## WMoO6 (P21)
r2SCAN meta-GGA results
heat of formation: -2.19 eV per atom

## tetragonal Y2Mg11Si (P4/nmm)
r2SCAN meta-GGA results
heat of formation: -0.10 eV per atom

## triclinic Ga15TiSn7IrO40 (P1)
r2SCANh results
heat of formation: -1.95 eV per atom

## rhombohedral ordered Zn2In0.75Ga1.25O5 (R3m)
r2SCAN meta-GGA results
heat of formation: -1.82 eV per atom